Computed values

We ran r²SCAN, of the electrons alone, at long wavelengths on TiSrLi2O4 [I-42m] and found that its refractive index is 1.852 and its birefringence is 0.026.

We ran r²SCAN, of the electrons alone, at long wavelengths on TaScO4 [Pnc2] and found that its refractive index is 2.176 and its birefringence is 0.077.

When NaKB10C2 [I4mm] is calculated with r²SCAN, of the electrons alone, at long wavelengths, the refractive index is 2.369 and the birefringence is 0.071.

When LiSbF6 [R-3] is calculated with r²SCAN, of the electrons alone, the refractive index is 1.424 and the birefringence is 0.001.

We ran r²SCAN, of the electrons alone, at long wavelengths on ZrCaF6 [Cmme] and found that its refractive index is 1.556 and its birefringence is 0.005.

When CdGeN2 [P41212] is calculated with r²SCAN, of the electrons alone, at long wavelengths, the refractive index is 2.443 and the birefringence is 0.070.

We ran r²SCAN, of the electrons alone, at long wavelengths on MgNa2F4 [Cmmm] and found that its refractive index is 1.317 and its birefringence is 0.020.

Experimentally, BeLi2SiO4 (liberite, Pc) has a refractive index of 1.638 (at 589 nm, greatest principal value). When BeLi2SiO4 [I-4] is calculated with r²SCAN, of the electrons alone, at long wavelengths, the refractive index is 1.638 and the birefringence is 0.023.

When NaSbTe2 [R-3m] is calculated with r²SCAN, of the electrons alone, at long wavelengths, the refractive index is 3.744 and the birefringence is 1.380.

We ran r²SCAN, of the electrons alone, at long wavelengths on Lu2RbF7 [Cccm] and found that its refractive index is 1.467 and its birefringence is 0.007.

When TiLi2O3 [Cmc21] is calculated with r²SCAN, of the electrons alone, at long wavelengths, the refractive index is 1.801 and the birefringence is 0.030.

We ran r²SCAN, of the electrons alone, at long wavelengths on NaLi2Cl3 [Cmc21] and found that its refractive index is 1.509 and its birefringence is 0.013.